Calculated properties

formula; case; functional; remark; unrelaxed removal energy of neutral H (all atoms fixed) [eV]
H/Si(111) with one H atop every surface Si atom; recoil ejection of H from the surface, kick along the outward normal to the H atom, which has 1 H-Si bond to the surface and is outermost, 1.15 nm² cell at 0 K; PBEsol on r2SCAN geometries; the same calculation in r2SCAN missed its lab check on differences between elements' cohesive energies; 3.51